Within r²SCAN+U, rhombohedral SrCr₂SnO₆ (R3, #146) (temp. 600 K) is found to have a lattice component of thermal conductivity (κ_l) of 4.9 W/(m·K), an isotopically pure lattice thermal conductivity of 4.9 W/(m·K), a κ_L at 100 nm grain size of 3.2 W/(m·K), a phononic thermal diffusivity of 1.5 mm²/s, a constant-volume heat capacity of 3.34 MJ/(m³ K) and a heat-capacity-weighted anharmonic phonon linewidth as a percentage of frequency of 2.9.
BeGeAsP (Cc) (at 300 K) was studied in r²SCAN, where its lattice thermal conductivity (κ_l) along [100] equals 47 W/(m·K), its lattice thermal conductivity along the b axis equals 47 W/(m·K) and its lattice thermal conductivity along [001] equals 50 W/(m·K).
tavorite-type lithium nickel fluorosulfate (temp. 300 K) was studied in r²SCAN+U, where its lattice thermal conductivity (κ_l) along [100] equals 3.0 W/(m·K), its lattice thermal conductivity along the b axis equals 3.5 W/(m·K) and its lattice thermal conductivity along [001] equals 3.0 W/(m·K).
Within r²SCAN, monoclinic Ti₃O₃N₂ (Cm, #8) (temp. 600 K) is found to have a lattice thermal conductivity (κ_l) along [100] of 4.1 W/(m·K), a lattice thermal conductivity along the b axis of 5.3 W/(m·K) and a lattice thermal conductivity along [001] of 5.3 W/(m·K).
trigonal scandium(III) sulfide (P-3m1, #164) (temp. 600 K) was studied in r²SCAN+rVV10, where its lattice thermal conductivity (κ_l) along [100] equals 4.5 W/(m·K), its lattice thermal conductivity along the b axis equals 4.5 W/(m·K) and its lattice thermal conductivity along [001] equals 0.95 W/(m·K).
SrPtO3 (Cmcm) (at 600 K) was studied in r²SCAN, where its lattice thermal conductivity (κ_l) along [100] equals 22 W/(m·K), its lattice thermal conductivity along the b axis equals 6.1 W/(m·K) and its lattice thermal conductivity along [001] equals 10 W/(m·K).
gamma-copper molybdate (P-1, #2) (temp. 600 K) was studied in r²SCAN, where its lattice thermal conductivity (κ_l) along [100] equals 2.1 W/(m·K), its lattice thermal conductivity along the b axis equals 1.2 W/(m·K) and its lattice thermal conductivity along [001] equals 1.5 W/(m·K).
Within r²SCAN, Ba2ErRuO6 (Fm-3m) (at 600 K) is found to have a lattice component of thermal conductivity (κ_l) of 3.5 W/(m·K), an isotopically pure lattice thermal conductivity of 3.5 W/(m·K), a κ_L at 100 nm grain size of 2.8 W/(m·K), a phononic thermal diffusivity of 1.3 mm²/s, a constant-volume heat capacity of 2.73 MJ/(m³ K) and a heat-capacity-weighted anharmonic phonon linewidth as a percentage of frequency of 4.0.